crystal; symmetry; method; result
Mg₄Y₅Zn; P4/mmm; DFT-r2SCAN; "imaginary part of the interband dielectric function at 3 eV 11; imaginary part of the interband dielectric function at 5 eV 5.1"
Pd₅Sc₆Sn; Cmmm; DFT-r2SCAN; "imaginary part of the interband dielectric function at 0.5 eV 86; imaginary part of the interband dielectric function at 0.75 eV 35; imaginary part of the interband dielectric function at 1 eV 19; imaginary part of the interband dielectric function at 1.25 eV 10; imaginary part of the interband dielectric function at 1.5 eV 8.9; imaginary part of the interband dielectric function at 2 eV 6.9"
HfSiZn₂; P4/mmm; DFT-r2SCAN; "imaginary part of the interband dielectric function at 3 eV 22; imaginary part of the interband dielectric function at 5 eV 11"
Sn₉SrY₂; P4/mmm; DFT-r2SCAN; "imaginary part of the interband dielectric function at 0.5 eV 87; imaginary part of the interband dielectric function at 0.75 eV 69; imaginary part of the interband dielectric function at 1 eV 67; imaginary part of the interband dielectric function at 1.25 eV 48; imaginary part of the interband dielectric function at 1.5 eV 37; imaginary part of the interband dielectric function at 2 eV 21"
GaInSr; C2/m; DFT-r2SCAN; "imaginary part of the interband dielectric function at 3 eV 17; imaginary part of the interband dielectric function at 5 eV 3.9"
SrRhCuIn; R3m; DFT-r2SCAN; "imaginary part of the interband dielectric function at 0.5 eV 27; imaginary part of the interband dielectric function at 0.75 eV 17; imaginary part of the interband dielectric function at 1 eV 11; imaginary part of the interband dielectric function at 1.25 eV 12; imaginary part of the interband dielectric function at 1.5 eV 11; imaginary part of the interband dielectric function at 2 eV 9.3"
La2Pd4ZnP3; P-4m2; DFT-r2SCAN; "imaginary part of the interband dielectric function at 3 eV 11; imaginary part of the interband dielectric function at 5 eV 7.3"
NbSiTa; Fmmm; DFT-r2SCAN; "imaginary part of the interband dielectric function at 3 eV 19; imaginary part of the interband dielectric function at 5 eV 9.1"